r2SCAN+rVV10 gives PdAs2S4 [C2/c] an average volume per atom of 23.4 Å³ per atom. DFT-r2SCAN predicts that DyFe4Si2 [Pnnm] (no spin) has an average volume per atom of 12.9 Å³ per atom. r2SCAN+rVV10 predicts that ZrRuP2 [Pnma] has an average volume per atom of 15.8 Å³ per atom. DFT-r2SCAN gives RbNaCoMnSe3 [P-1] an average volume per atom of 26.7 Å³ per atom.